4H-SiC with SiO$_{2}$ films on its polar faces, Si atom (bonded to 3 C at 1.90 to 1.95 Å and 1 Si at 2.51 Å; 1.9 Å from the defect's centre; 3.2 Å into the 4H-SiC from the interface at the Si face (0001) of 4H-SiC) at a C vacancy (charge -2; 1.3 Å into the 4H-SiC from the interface at the Si face (0001) of 4H-SiC) in a stack by HSE06 ΔSCF (remark: atoms' shifts narrowly missed their lab check; one small model of the interface; the frozen core made Si's shifts 12% too large in test molecules) -> XPS binding-energy shift of Si 2p from the same atom's defect-free value -1.97 eV